First-principles data

We ran r2SCAN on ScFe2Co4Pt9 [P4/mmm] (remark: the magnetic order is undecided) and found that its magnetization M is 1.1 μB/atom.